Simulation summary

RhF₆ adsorbed on Rh(111) with an F precoverage of 9.9 nm⁻², periodic surface cell of 1.01 square nanometres by rev-vdW-DF2 → shortest F–Rh bond length between adsorbate and surface 2.05 angstrom, longest Rh-F bond length in the adsorbate 2.00 angstrom